Computed values

According to binary-encounter-Bethe (BEB) theory on Hartree-Fock orbitals with an ωB97M-V threshold, gaseous InMe3(OMe2) (name: (dimethyl ether)trimethylindium) (remark: not checked against measurements) has a total electron-impact ionization cross section at 70 eV of 20.6 Å², a total electron-impact ionization cross section at 100 eV of 20.2 Å², a total electron-impact ionization cross section at 200 eV of 16.3 Å², a total electron-impact ionization cross section at 500 eV of 9.75 Å² and a total electron-impact ionization cross section at 1000 eV of 5.97 Å². At the binary-encounter-Bethe (BEB) theory on Hartree-Fock orbitals with an ωB97M-V threshold level, gaseous NClBr (name: bromochloronitrogen) (remark: not checked against measurements) shows a total electron-impact ionization cross section at 70 eV of 8.50 Å², a total electron-impact ionization cross section at 100 eV of 8.19 Å², a total electron-impact ionization cross section at 200 eV of 6.39 Å², a total electron-impact ionization cross section at 500 eV of 3.69 Å² and a total electron-impact ionization cross section at 1000 eV of 2.22 Å².